[PBE0-D3(BJ)//ωB97X-D3(BJ)] gas-phase dissociative ionization e⁻ + Ru(CO)3(NMe3) → Ru(CO)2(NMe3)⁺ (rearranged) + CO + 2 e⁻ (remark: not checked against measurements): thermodynamic threshold energy at 0 K = 8.01 eV
[RPBE//r²SCAN+rVV10] Cl-passivated Ge(110), reaction SiH2Cl2(g) + Cl* → H* + SiHCl3(g) (exchange with a surface group; the two bonds swap partners) at a surface Ge atom, surface supercell of 1.36 nm² (remark: not checked against measurements; includes the strain of a crowded layer): pre-reaction adsorption energy, negative when bound = 0.14 eV, reaction energy from separated reactants to separated products = -0.96 eV, reaction energy from separated reactants to adsorbed products, before desorption = -0.80 eV, energy cost of desorbing the gaseous product from the surface = -0.16 eV
[PBE0-D3(BJ)//ωB97X-D3(BJ)] the gas-phase ligand exchange SnCl4 + SiH3N(CH3)2 → Sn(N(CH3)2)Cl3 + SiH3Cl (remark: not checked against measurements): 298 K activation enthalpy for the singlet channel measured from the separated-reactant asymptote = 25.1 kJ mol⁻¹
[transition-state theory on optB88-vdW//r²SCAN+rVV10 (no better than guessing on published processes)] bare Si(100), with buckled dimers (p(2×2)) versus dried amorphous SiO2, with strained, exposed Si and 1.4 free OH per nm², initial uptake of Si2H6 with no inhibitor, precursor pressure of 10 Pa (remark: r2SCAN+rVV10 missed its lab check on sticking probabilities; first steps on ideal surfaces, not a film's selectivity; one patch of a glass that a learned potential made; the slab has a lower form; this approach missed its lab check on selectivity; uptake on dried SiO2 may be too low): log10 of the uptake rate on bare Si over that on dried SiO2 (400 °C) = 3.3
[ωB97M-V//ωB97X-D3(BJ)] gaseous Cu(N2)⁻, anion of: (dinitrogen)copper: ground-state 2S + 1 value = 1
[r²SCAN] F interstitial in 2:1:3 (In:Ga:Zn) amorphous In-Ga-Zn oxide, at a site where it rests at charge -1 as a fluoride ion, with F bonded to Zn at 2.06 Å, In at 2.19 Å, Zn at 2.44 Å, In at 2.54 Å, Fermi level at the conduction band minimum, against ½F2 (remark: a learned potential made the glass; not checked against measurements; one site in one model): ΔE_f (charge -1) = -2.92 eV
[LDA] wurtzite Al0.67Sc0.33N with Be on 8.33% of the cation sites and O on 8.33% of the anion sites, zero stress, one Al28Sc16Be4N44O4 special quasirandom structure (SQS) (remark: the same calculation in HSE06 missed its lab check): computed band gap E_g (counting any defect levels) = 2.83 eV
[RPBE//rev-vdW-DF2] loss of a C atom from CHCC* to the Mo(111) surface, leaving CHC* + C*: activation energy (E_a) relative to the adsorbed reactant state = 1.06 eV
[rev-vdW-DF2] one Al atom on free-standing monolayer 1H-NbS2 with one S vacancy in the upper face, at the transition state for passing through: sheet deformation energy = 4.15 eV
[r²SCAN] oxygen vacancy occupied by one hydrogen atom in amorphous InGaZnO4 (quench rate 270 K/ps), q = +1, H–Ga = 1.59 Å, H–In = 2.36 Å, nearest O at 2.55 Å from H (remark: a learned potential made the glass; this method's wavenumbers just missed their lab check): highest-frequency H vibrational mode (harmonic) = 1792 cm-1, Bader charge on H = -0.44 e
[detailed balance with unit sticking on rev-vdW-DF2] SiI2 adsorbed on Si-terminated C49-TiSi2(021) (axes a < c < b) (remark: this method missed its lab check on binding energies; an adsorbate has partly split; some starts fell apart, so it may be short-lived): lg(k_des/s⁻¹) at T = 200 °C = -7.1, lg(k_des/s⁻¹) at T = 300 °C = -2.9, lg(k_des/s⁻¹) at T = 400 °C = 0.0
[HSE] interstitial O in amorphous Ga-Zn oxide (Ga:Zn = 5:1), at a site where it rests at charge 0 as a peroxide ion, with O bonded to Ga at 1.90 Å, and O bonded to Ga at 1.92 Å, Ga at 2.01 Å, Fermi level at the conduction band minimum, against ½O2 (remark: a learned potential made the glass; not checked against measurements, and a related check on crystals missed; a single hole may be bound too weakly; one site in one model): ΔE_f (charge -1) = 0.03 eV
[r²SCAN] AlAs (space group F-43m, #216), interstitial copper atom at a (110)-oriented antiphase boundary, laterally displaced from the ideal structure, net charge +1 e (e > 0) (remark: not checked against measurements): E_seg at the most favorable fault site, negative for attraction to the fault = -0.208 eV
[ωB97M-V//ωB97X-D3(BJ)] the gas-phase dissociation HfCp2H2 → HfCp2H + H (remark: not checked against measurements): energy required to break the bond at T = 0 K = 3.16 eV
[r²SCAN-D4//ωB97X-D3(BJ)] the gas-phase ion-pair formation e⁻ + C2F2 → C2F⁺ + F⁻ + e⁻, parent molecule: difluoroacetylene (remark: not checked against measurements): thermodynamic threshold energy at 0 K = 12.92 eV
[r²SCAN+rVV10] amorphous Si28B24N54C8H10 cell representing SiBCN with 8 at.% H, reaction B-C + HF → B-F + H-C of one molecule with one B-C bond, one representative reaction site, r(B–C) = 1.78 Å, first shell of attacked B: 3 N + 1 C, of leaving C: 3 B + 1 Si, at 81°, 94° and 122° from the C–B bond (remark: the glass is a bond-switching model; this glass's gap and easiest reactions may be those of defects; the molecule splits at another bond first): zero-point energy correction to the reaction energy (relative to the free gas and the empty glass) = 0.17 eV
[HSE06+D3(BJ)//r²SCAN+rVV10] supported Ag_6 cluster on bare α-Al2O3(0001), most stable structure located, not reacted with the substrate (remark: the same calculation in r2SCAN+rVV10 missed its lab check; the flat form isn't level): energy gain per atom on clustering of isolated adatoms (positive if clustering is favorable) = 1.33 eV, mean adsorption energy per atom relative to free atoms (positive = exothermic) = 2.08 eV, energy to split into supported clusters of 4 and 2 atoms = 1.24 eV
[GGA-PBEsol] perovskite-phase BaTiO3 with Sn occupying 7 of the Ti sites in 8 formula units, one SQS supercell, lattice and ions fully relaxed (remark: not checked against measurements): ΔE vs. 0.125 BaTiO3 (perovskite) + 0.875 BaSnO3 (perovskite) = -0.7 meV per formula unit
[r²SCAN+rVV10] O3 adsorption complex on clean Pd(111), non-dissociative adsorption, θ = 0.95 nm⁻² (remark: at best metastable, as a reacted form is lower in r2SCAN+rVV10): shortest O_ads–Pd_surf bond distance = 2.00 Å, largest change in O-O bond length on adsorption = 0.139 Å
[r²SCAN+rVV10] wurtzite Zn0.67Mg0.33O with 4.17% Na on the cation sublattice compensated by V_O on 2.08% of O sites, σ = 0, Zn30Mg16Na2O47 SQS (one configuration), homogeneous P reversal, wurtzite → h-BN-like → inverted wurtzite (remark: this method missed its lab check; real films switch at far lower fields): intrinsic coercive field from max. dE/dP along the path, forward switching = 10.1 MV/cm, intrinsic coercive field from the maximum slope of the switching path, backward = 10.1 MV/cm
[r²SCAN+rVV10] H-terminated Si(100)-(2×1), one H per surface dimer atom, reaction Hacac → acac* + H* (by O-H scission, opening one of the surface's Si-Si bonds; Hacac = acetylacetone (enol)), supercell area of 1.18 nm² (remark: not checked against measurements): reaction energy from the separated reactants to the adsorbed products, with the surface annealed = -0.55 eV
[DD-PBE0 on HSE06 geometries] monoclinic HfO2 (space group P21/c), Cu on Hf's site, charge 0, spin 1/2, about C1 symmetry, nucleus: Hf with 7 O at 2.04 to 2.24 Å, 2.09 Å from the atom with the most spin (remark: a lower, rearranged state exists): atomic spin population (Voronoi partitioning) = -0.007 electrons
[LC-ωPBE-D3(BJ)/SMD//B3LYP-D4] F⁻ attack on a SiHF2-GeH3 cluster representing SiGe with Si–Ge bond rupture in aqueous medium, plus 3 explicit H2O, etchant conc. 1 M, proceeding associatively (remark: this method missed its lab check; in ωB97M-V/SMD it lies below a neighboring minimum, so is no barrier from that side): ΔG of TS2 vs. separated reactants (Si–O formation, 25 °C) = 29.8 kJ mol⁻¹, G_rel of the 4th TS (2 hydrogen transfers, 25 °C, zero at separated reactants) = 28.1 kJ mol⁻¹
[r²SCAN+rVV10] CF2 adsorbed on amorphous SiO2 with 4.1 Si-CH3 per nm², coverage 0.69 per nm², reacted: CHF2 (with H from the surface, on C) (remark: not checked against measurements; one small patch, and a learned potential made the glass; other products may be lower): reactive adsorption energy from the gas (negative if exothermic) = -2.80 eV
[RPBE] RuAl (space group Pm-3m), in biaxial tension in (111), equal strains in the plane, free along its normal (remark: past the first instability in r2SCAN): mean in-plane true stress σ_∥ (biaxial ε = 10%) = 26.4 GPa, mean in-plane true stress σ_∥ (biaxial ε = 12%) = 28.8 GPa, mean in-plane true stress σ_∥ (biaxial ε = 14%) = 30.4 GPa, mean in-plane true stress σ_∥ (biaxial ε = 16%) = 31.4 GPa, mean in-plane true stress σ_∥ (biaxial ε = 18%) = 31.8 GPa, mean in-plane true stress σ_∥ (biaxial ε = 20%) = 31.8 GPa
[r²SCAN] calcium- and vanadium-codoped wurtzite AlN, with 16.7% and 8.33% of cation sites occupied, respectively, σ = 0, Al36Ca8V4N48 SQS (one configuration), homogeneous P reversal, wurtzite → h-BN-like → inverted wurtzite (remark: the same calculation in r2SCAN+rVV10 missed its lab check; real films switch at far lower fields): intrinsic coercive field from max. dE/dP along the path, forward switching = 28.8 MV/cm, intrinsic coercive field from the maximum slope of the switching path, backward = 28.0 MV/cm
[rev-vdW-DF2//r²SCAN+rVV10] Si(001)-(2×1):H with a single As atom directly beneath the reaction site, reaction H* + H* → H2(g) (recombinative desorption) at the two atoms of one dimer (Si-H and Si-H), surface supercell of 2.36 nm² (remark: r2SCAN+rVV10 missed its lab check on barriers; its electronic state is in doubt): reverse barrier from the adsorbed products = 1.01 eV
[HSE06 (relaxed in HSE06) + transition-state theory with r²SCAN prefactors] H interstitial in amorphous In-Zn-O (In:Zn = 5:1), per-site values, averaged (remark: a learned potential made the glass; not checked against measurements; in r2SCAN it would probably ionise first at most sites; a larger cell would probably lower r2SCAN's barrier at some sites): log10 rate constant (s⁻¹) at 100 °C for M–H → M′–H transfer over the lowest barrier, q = -1 = 1.8, log10 rate constant (s⁻¹) at 250 °C for M–H → M′–H transfer over the lowest barrier, q = -1 = 5.0, log10 rate constant (s⁻¹) at 400 °C for M–H → M′–H transfer over the lowest barrier, q = -1 = 6.8
[PBE0-D3(BJ)//ωB97X-D3(BJ)] gas-phase dissociative ionization e⁻ + ZrCpCl → ZrCp⁺ + Cl + 2 e⁻ (remark: not checked against measurements): thermodynamic threshold energy at 0 K = 10.95 eV
[r²SCAN] amorphous multicomponent oxide with In, Ga and Zn cations in a mole ratio of 3:1:2, O atom (bonded to 2 In and 1 Ga; 3.12 Å from the defect) at an O vacancy (charge 0; the missing O was bonded to 3 In; nearest metals In at 1.8 Å, In at 1.8 Å, In at 2.1 Å, Ga at 3.6 Å and Zn at 3.7 Å) (remark: such values missed their lab check; a learned potential made the glass): C_Q (e²qQ/h) of ¹⁷O = 4.71 MHz, EFG asymmetry parameter η = 0.55
[DD-PBE0 on HSE06 geometries] 4H-SiC, V_{C} defect, 4H polytype, charge -1, spin 1/2, on the quasi-cubic site of C, about Cs symmetry, nucleus: C with 4 Si at 1.86 to 1.89 Å, 1.88 Å from the atom with the most spin, mean of 2 alike: isotropic HFCC for ¹³C = 5.86 MHz, dipolar ¹³C hyperfine coupling constant T (A∥ = a_iso + 2T) = 1.76 MHz, atomic spin population (Voronoi partitioning) = 0.016 electrons
[CCSD(T)//ωB97X-D3(BJ)] polar dissociation of an isolated SiCl2(NH2)2 molecule to SiCl2(NH2)⁺ and NH2⁻ by electron impact (remark: not checked against measurements): thermodynamic threshold energy at 0 K = 11.03 eV